Computed values

Within r2SCAN+rVV10, SiMe3(NMe2) adsorbed on amorphous Al2O3 with 7.2 OH per nm² (coverage 0.90 × 10¹⁴ cm⁻², molecular state) (remark: one small patch, and a learned potential made the glass; the surface is metastable, as it has a lower form) is found to have a shortest bond from adsorbate N to surface Al of 2.12 angstrom, a largest change in Si-N bond length on adsorption of 0.107 angstrom, a largest change in C-N bond length on adsorption of 0.044 angstrom and a largest change in Si-C bond length on adsorption of -0.018 angstrom.